Calculated properties

InAl2Sb3 (Cmc21)
functional: r2SCAN+rVV10
formation energy: -0.22 eV/atom

HfO₂ (C2/m)
functional: PBE0
static dielectric constant: 20.1
lab value: HfO2 (phase not stated): static permittivity = 25 (gate dielectric)